Crystal	System	Method	Remark	Change in the vacuum energy level from the adsorbate-free to the adsorbate-covered surface [eV]
hydroxylated α-Al2O3(0001) slab carrying 15.3 bridging OH groups per square nanometer of surface	intact adsorbed MgCp2, adsorbed at a surface density of 0.73 × 10¹⁴ per cm²	r2SCAN on r2SCAN+rVV10 geometries	partly dissociated, with a bond stretched by over 18%	2.07
bare monoclinic-phase HfO2 (001) substrate	reacted AlCl3 (split into AlCl2 (on Hf and O) and Cl (on Hf)), adsorbed at a surface density of 0.95 × 10¹⁴ per cm²	r2SCAN on r2SCAN+rVV10 geometries	the surface is metastable, as it has a lower form; other products may be lower	1.03
α-cristobalite SiO2(101) surface with 4.9 single silanol groups per nm²	adsorbed product of the step O-Ga(NMe2)2* + H → O-Ga(NMe2)(NMeCH2)* + H2 (earlier: Ga(NMe2)3 monomer binds at O-H and loses NMe2 as HNMe2), adsorbed at a surface density of 0.61 × 10¹⁴ per cm²	r2SCAN on r2SCAN+rVV10 geometries	the product may have lower forms	-0.55
Si(111)-2×2 with adatoms plus rest atoms, clean	intact adsorbed acetic acid, adsorbed at a surface density of 0.65 × 10¹⁴ per cm²	r2SCAN on r2SCAN+rVV10 geometries	the real surface's full reconstruction is left out; at best metastable, as a reacted form is lower; a bond of the surface opens	-0.34
clean (10-10) surface of AlN	reacted XeF2 (split into Xe (on Al) and 2 × F (on Al)), adsorbed at a surface density of 1.08 × 10¹⁴ per cm²	r2SCAN on r2SCAN+rVV10 geometries	other products may be lower	0.53
ZrO2(-111) (monoclinic, hydroxylated, bridging OH at 4.5 nm⁻²)	intact adsorbed NH3, adsorbed at a surface density of 0.75 × 10¹⁴ per cm²	r2SCAN on r2SCAN+rVV10 geometries	a bond of the surface opens	-0.24
pristine wurtzite ZnO(10-10)	adsorbed product of the step N2H4 → NHNH2* + H* (N2H4 dissociates at a bond to H), adsorbed at a surface density of 0.75 × 10¹⁴ per cm²	r2SCAN on r2SCAN+rVV10 geometries	the product may have lower forms	-0.53
Ge(100)-p(2×2) (clean, buckled dimers)	adsorbed product of the step Hf(NMe2)3* → Hf(NMe2)2* + NMe2* (earlier: Hf(NMe2)4 dissociates at its bond to NMe2), adsorbed at a surface density of 0.78 × 10¹⁴ per cm²	r2SCAN on r2SCAN+rVV10 geometries	the product may have lower forms	-1.48